First-principles data

SrLaIn2 in P21/m by r2SCAN → V/N 34.7 Å³ per atom
intermetallic TaRh2Cu in Fm-3m, #225 by r2SCAN → V/N 14.2 Å³ per atom
europium rhodium fluoride EuRhF6 in P-1, #2 by r2SCAN → V/N 14.8 Å³ per atom
intermetallic Ti6RuRh5 in Immm, #71 by r2SCAN → V/N 14.7 Å³ per atom